erbium pyrogermanate (Er2Ge2O7), Er self-interstitial (Er_{i}), at the chemical potential limit most favorable to the defect / r2SCAN with HSE06 band edges / formation energy (charge +3, Fermi level at VBM): -5.67 eV / formation energy (charge +1, Fermi level at VBM): 1.23 eV